DFT results

* N occupying the oxygen site in a-InGaZnO4, charge +1, as N bonded to an O, with O bonded to Ga at 1.86 Å, Zn at 2.34 Å, and N bonded to Ga at 1.92 Å, Zn at 2.02 Å, Zn at 2.03 Å: r2SCAN (remark: a learned potential made the glass) O-N bond length 1.515 Å, highest harmonic wavenumber of the defect's atoms, with the host held 810 cm-1, Bader charge of that O -0.89 e, Bader charge of that N -0.87 e